| compound | space group | functional | result |
|---|---|---|---|
| TlCuZrTe₂S | Cmcm | r2SCAN+rVV10 | sulfur 3p band centre (filled states only, Fermi level at zero) -4.10 eV |
| V₅Mo₄Pd | P4/mmm | r2SCAN | volume dependence of the magnetic moment, ∂ln m/∂ln V 4.25; bulk modulus 218 GPa |
| Sc₈Ge₃PSe₄ | R3̄m | r2SCAN | electronic density of states at the Fermi level N(E_F) 0.19 per eV per atom |
| SrRhPdSn₂ | I4̄m2 | r2SCAN | Sr-4d N(E_F) per eV per Sr atom 0.41; Rh-4d N(E_F) per eV per Rh atom 0.95; Pd-4d N(E_F) per eV per Pd atom 0.33; Sn-5s N(E_F) per eV per Sn atom 0.046; Sn-5p N(E_F) per eV per Sn atom 0.47 |
| calcium hexafluoroplatinate(IV) | C2/m | r2SCAN | electron effective mass along b 2.6 m_e; effective electron mass at 2° to the c direction 3.0 m_e; conduction-band effective mass 2° off the bc-plane normal 7.7 m_e |
| LiP₄N₇ | Pmn2₁ | r2SCAN with spin–orbit coupling | spin-splitting energy ΔE (VB) 0.00 meV; CB spin splitting 4 meV |
| Fr₃AuPo | P6₃/m | r2SCAN+rVV10 | real part ε_1 of the complex permittivity for 633 nm light 4.9; imaginary dielectric function ε_2(633 nm) 0.65 |
| La₆Te₃SeS₂ | C2/m | r2SCAN+rVV10 | optical absorption per unit volume of a small spherical particle in water between 400 and 700 nm 22 μm²/μm³; optical absorption per unit volume of a small spherical particle in water between 700 and 1350 nm 15 μm²/μm³ |
| CsYW2O8 | P-3m1 | r2SCAN | volume 21 Å3/atom |
| V₃Mo₈ | C2/m | r2SCAN | V-3d N(E_F) per eV per V atom 0.58; Mo-4d N(E_F) per eV per Mo atom 0.37 |
| Rb₂AgHg₂Cl₈ | C2/m | r2SCAN+rVV10 shifted to the HSE06 gap | long-wavelength refractive index 2.01; electronic dielectric constant 4.02; index of refraction at 589 nm 1.73; zero-frequency electronic birefringence Δn(0) 0.413; birefringence at 589 nm 1.202; direct optical absorption onset E_onset at 1 μm⁻¹ 1.68 eV |
| Ca(H₂PO₄)₂·H₂O | P1̄ | HSE06 | calculated minimum direct band gap 7.58 eV; calculated SOC-corrected band gap 7.53 eV |